Simulation summary

According to r2SCAN+U, the (10-10) face of NbCo<sub>3</sub>Li<sub>2</sub>O<sub>8</sub> (P6<sub>3</sub>mc) (without spin polarization) has a VBM depth below vacuum of 5.26 eV.